Computed values

At the a learned potential, on slabs that it relaxed and DFT didn't level, Co4La3Si4I [No. 119] shows a mean surface energy γ of the equilibrium morphology (slabs relaxed by ML force field, not by DFT) of 0.70 J/m2, a surface area share of the dominant form in the equilibrium morphology (slabs relaxed by ML potential, not DFT) of 66 %, a flatness of the Wulff polyhedron based on surface slabs relaxed only with a machine-learned force field of 4.22, an equilibrium morphology elongation (slabs optimised with an ML potential, not with DFT) of 1 and a Wulff shape sphericity (MLIP-relaxed slabs, no DFT relaxation) of 0.67.
According to r2SCAN+rVV10, a ScCdYTe4(001) slab [No. 74] has a γ_surf of 0.55 J/m2.
At the DFT (r2SCAN) level, an AlPtSm(101) slab [No. 62] shows a γ_surf of 1.20 J/m2.
At the DFT (r2SCAN) level, Os3W [No. 194] shows a magnetization M of 0.00 Bohr magnetons per atom.